Calculated properties

* ordered Mg0.5Zn0.5O (space group Cm): DFT (r2SCAN) ρ 4.28 g/cm³, E_coh 4.47 eV/atom